{"formula": "2-atom Au cluster on the Mo(110) surface", "case": "lowest heaped or upright form", "xc": "r²SCAN+rVV10", "remark": "the heaped form may be barely stable, or a saddle", "min. d(Au–Au), intracluster [Å]": 2.51, "d_min to surface Mo [Å]": 2.64, "Bader charge transfer from the cluster to the support (positive when the cluster loses electrons) [e]": -0.77, "net spin magnetisation of the cluster by Hirshfeld partitioning [μ_B]": 0.0, "metal–support adhesion energy of the whole cluster, with the free cluster held in its adsorbed shape (positive if bound) [eV]": 3.73}
{"formula": "a 2-atom Au cluster on bare ZrN(100)", "case": "lowest flat-lying form", "xc": "r²SCAN+rVV10", "min. d(Au–Au), intracluster [Å]": 2.89, "d_min to surface Zr [Å]": 2.90, "Bader charge transfer from the cluster to the support (positive when the cluster loses electrons) [e]": -1.34, "net spin magnetisation of the cluster by Hirshfeld partitioning [μ_B]": 0.0, "metal–support adhesion energy of the whole cluster, with the free cluster held in its adsorbed shape (positive if bound) [eV]": 5.26}
{"formula": "4-atom Au cluster on bare Ta-terminated θ-TaN(0001)", "case": "lowest flat-lying form", "xc": "DFT-PBEsol", "min. d(Au–Au), intracluster [Å]": 2.89, "d_min to surface Ta [Å]": 2.67, "Bader charge transfer from the cluster to the support (positive when the cluster loses electrons) [e]": -2.46, "net spin magnetisation of the cluster by Hirshfeld partitioning [μ_B]": 0.0, "metal–support adhesion energy of the whole cluster, with the free cluster held in its adsorbed shape (positive if bound) [eV]": 12.84}
{"formula": "a 2-atom Au cluster on Ru(0001)", "case": "lowest flat-lying form", "xc": "r²SCAN+rVV10", "remark": "the program warned about an electronic state", "min. d(Au–Au), intracluster [Å]": 2.81, "d_min to surface Ru [Å]": 2.68, "Bader charge transfer from the cluster to the support (positive when the cluster loses electrons) [e]": -0.50, "net spin magnetisation of the cluster by Hirshfeld partitioning [μ_B]": 0.0, "metal–support adhesion energy of the whole cluster, with the free cluster held in its adsorbed shape (positive if bound) [eV]": 5.58}
{"formula": "5-atom Au cluster on the Ti(0001) surface", "case": "lowest flat-lying form", "xc": "DFT-PBEsol", "remark": "the program warned about an electronic state; the slab's magnetism may be an artefact", "min. d(Au–Au), intracluster [Å]": 2.90, "d_min to surface Ti [Å]": 2.57, "net spin magnetisation of the cluster by Hirshfeld partitioning [μ_B]": 0.0, "metal–support adhesion energy of the whole cluster, with the free cluster held in its adsorbed shape (positive if bound) [eV]": 17.64}
{"formula": "clean Ti-terminated TiN(111) surface with an adsorbed Au_6 cluster", "case": "lowest heaped or upright form", "xc": "DFT-PBEsol", "remark": "the slab's magnetism may be an artefact", "min. d(Au–Au), intracluster [Å]": 2.75, "d_min to surface Ti [Å]": 2.60, "Bader charge transfer from the cluster to the support (positive when the cluster loses electrons) [e]": -3.91, "net spin magnetisation of the cluster by Hirshfeld partitioning [μ_B]": 0.0, "metal–support adhesion energy of the whole cluster, with the free cluster held in its adsorbed shape (positive if bound) [eV]": 16.96}
{"formula": "6-atom Au cluster on the Ta(110) surface", "case": "lowest heaped or upright form", "xc": "r²SCAN+rVV10", "min. d(Au–Au), intracluster [Å]": 2.71, "d_min to surface Ta [Å]": 2.67, "Bader charge transfer from the cluster to the support (positive when the cluster loses electrons) [e]": -3.46, "net spin magnetisation of the cluster by Hirshfeld partitioning [μ_B]": 0.0, "metal–support adhesion energy of the whole cluster, with the free cluster held in its adsorbed shape (positive if bound) [eV]": 18.09}
{"formula": "cluster of 2 Au atoms on the bare monoclinic HfO₂(1̄11) surface", "case": "lowest flat-lying form", "xc": "r²SCAN+rVV10", "min. d(Au–Au), intracluster [Å]": 2.52, "d_min to surface O [Å]": 2.09, "Bader charge transfer from the cluster to the support (positive when the cluster loses electrons) [e]": -0.12, "net spin magnetisation of the cluster by Hirshfeld partitioning [μ_B]": 0.0, "metal–support adhesion energy of the whole cluster, with the free cluster held in its adsorbed shape (positive if bound) [eV]": 2.63}
{"formula": "adsorbed gold cluster of 5 atoms on single-layer WS₂", "case": "lowest flat-lying form", "xc": "r²SCAN+rVV10", "remark": "the flat form isn't level", "min. d(Au–Au), intracluster [Å]": 2.63, "d_min to surface S [Å]": 2.44, "Bader charge transfer from the cluster to the support (positive when the cluster loses electrons) [e]": 0.02, "net spin magnetisation of the cluster by Hirshfeld partitioning [μ_B]": 0.8, "metal–support adhesion energy of the whole cluster, with the free cluster held in its adsorbed shape (positive if bound) [eV]": 2.16}
{"formula": "Au 2-atom cluster on α-cristobalite SiO₂(101) with 4.9 F per square nanometre", "case": "lowest heaped or upright form", "xc": "r²SCAN+rVV10", "min. d(Au–Au), intracluster [Å]": 2.46, "d_min to surface O [Å]": 2.38, "Bader charge transfer from the cluster to the support (positive when the cluster loses electrons) [e]": -0.01, "net spin magnetisation of the cluster by Hirshfeld partitioning [μ_B]": 0.0, "metal–support adhesion energy of the whole cluster, with the free cluster held in its adsorbed shape (positive if bound) [eV]": 0.71}
{"formula": "2-atom Au cluster on the Al(111) surface", "case": "lowest flat-lying form", "xc": "r²SCAN+rVV10", "min. d(Au–Au), intracluster [Å]": 2.81, "d_min to surface Al [Å]": 2.49, "net spin magnetisation of the cluster by Hirshfeld partitioning [μ_B]": 0.0, "metal–support adhesion energy of the whole cluster, with the free cluster held in its adsorbed shape (positive if bound) [eV]": 5.56}
{"formula": "a 3-atom Au cluster on W(110)", "case": "lowest heaped or upright form", "xc": "r²SCAN+rVV10", "min. d(Au–Au), intracluster [Å]": 2.63, "d_min to surface W [Å]": 2.66, "Bader charge transfer from the cluster to the support (positive when the cluster loses electrons) [e]": -1.20, "net spin magnetisation of the cluster by Hirshfeld partitioning [μ_B]": 0.0, "metal–support adhesion energy of the whole cluster, with the free cluster held in its adsorbed shape (positive if bound) [eV]": 7.66}
{"formula": "Au_6 on unpassivated Si(100) p(2×2) (buckled-dimer reconstruction)", "case": "lowest flat-lying form", "xc": "r²SCAN+rVV10", "min. d(Au–Au), intracluster [Å]": 2.71, "d_min to surface Si [Å]": 2.33, "Bader charge transfer from the cluster to the support (positive when the cluster loses electrons) [e]": -2.54, "net spin magnetisation of the cluster by Hirshfeld partitioning [μ_B]": 0.0, "metal–support adhesion energy of the whole cluster, with the free cluster held in its adsorbed shape (positive if bound) [eV]": 12.27}
{"formula": "a 3-atom Au cluster on bare GaAs(110)", "case": "lowest heaped or upright form", "xc": "r²SCAN+rVV10", "min. d(Au–Au), intracluster [Å]": 2.56, "d_min to surface As [Å]": 2.45, "Bader charge transfer from the cluster to the support (positive when the cluster loses electrons) [e]": -0.40, "net spin magnetisation of the cluster by Hirshfeld partitioning [μ_B]": 0.4, "metal–support adhesion energy of the whole cluster, with the free cluster held in its adsorbed shape (positive if bound) [eV]": 3.61}